Calculated properties

| Formula | Space group | Case | Theory | Remark | Result |
|---|---|---|---|---|---|
| Mg₃Se₂Te | P3m1 | +1.5% (0001) biaxial strain | PBEsol | - | strain energy 2.371 meV atom⁻¹; mean in-plane normal stress in the tension-positive convention 0.942 GPa |
| Mg2TiSiO6 | R3 | +0.8% biaxial strain in the (10-10) plane | rigid-ion Morse (force field) | - | strain energy 1.233 meV atom⁻¹; mean in-plane normal stress in the tension-positive convention 2.449 GPa |
| PdAgCu₂ | P4/mmm | -0.75% (001) biaxial strain | EAM (force field) | - | strain energy 0.231 meV atom⁻¹; mean in-plane normal stress in the tension-positive convention -0.371 GPa |
| antiperovskite Sr3SnO | Pm-3m | -3% uniaxial strain along [110] | PBE+D3(BJ) | - | strain energy 7.472 meV atom⁻¹; axial stress under uniaxial loading (tensile positive) -3.051 GPa |
| wurtzite AlN | P63mc | +2.25% shear strain between [0001] and [1-100] | AM05 | - | strain energy 1.867 meV atom⁻¹; shear stress 2.537 GPa |
| ordered Mg₀.₅Zn₀.₅O | Cm | -2.4% uniaxial strain parallel to [010] | rigid-ion Morse (force field) | - | strain energy 2.094 meV atom⁻¹; axial stress under uniaxial loading (tensile positive) -2.440 GPa |
| Fe₅Co₄Pd | P4/mmm | biaxially strained by +1% in the (001) plane, cell otherwise fixed | EAM (force field) | doubtful: it relaxed to a cell whose proportions differ from the given one's by over 8% | strain energy 2.784 meV atom⁻¹; mean in-plane normal stress in the tension-positive convention 3.729 GPa |
| β-NiAl | - | -2% uniaxial strain parallel to [111] | EAM (force field) | - | strain energy 2.983 meV atom⁻¹; axial stress under uniaxial loading (tensile positive) -3.736 GPa |
| Ga₅AlN₆ | P3m1 | -1.2% (0001) biaxial strain | PBEsol | - | strain energy 4.626 meV atom⁻¹; mean in-plane normal stress in the tension-positive convention -5.455 GPa |
| ordered Ge₀.₂₅Si₀.₇₅ | P3m1 | +1% (10-10) biaxial strain | LDA | - | strain energy 2.656 meV atom⁻¹; mean in-plane normal stress in the tension-positive convention 2.086 GPa |
| SiGe7 | Pmm2 | +0.75% shear strain between [100] and [010] | LDA | - | strain energy 0.164 meV atom⁻¹; shear stress 0.325 GPa |
| CdZnS2 | P3m1 | -4.5% biaxial strain in the (0001) plane, other dimensions held | LDA | - | strain energy 48.17 meV atom⁻¹; mean in-plane normal stress in the tension-positive convention -8.711 GPa |
| wurtzite HgS | - | -3.6% uniaxial strain parallel to [11-20] | Stillinger-Weber (force field) | - | strain energy 7.111 meV atom⁻¹; axial stress under uniaxial loading (tensile positive) -2.486 GPa |
| ScMn₆Sn₃Si₃ | P-6m2 | +2.4% (0001) biaxial strain | PET-OMat-S (machine-learned potential) | - | strain energy 13.66 meV atom⁻¹; mean in-plane normal stress in the tension-positive convention 5.687 GPa |
| 3R-WS2 | R3m | +3.6% shear strain between [1-100] and [0001] | PET-OMAD-S+D3(BJ) (machine-learned potential) | - | strain energy 2.260 meV atom⁻¹; shear stress 1.303 GPa |
| MgZn₂O₃ | I-4m2 | +2.4% (001) biaxial strain | rigid-ion Morse (force field) | - | strain energy 2.575 meV atom⁻¹; mean in-plane normal stress in the tension-positive convention 1.341 GPa |